DFT results

Q: What does PBEsol ΔSCF on r²SCAN+rVV10 geometries give for an F atom (bonded to B, and to Zr of the surface; one of 2 alike) of intact adsorbed BF3 on clean monoclinic ZrO₂(-111) slab (coverage 0.75 per nm²) (remark: its lab check passed, but had no case like this)?
A: The core-level F 1s binding energy (from the vacuum level of the adsorbate-free surface, calibrated to one measured line) is 691.14 eV.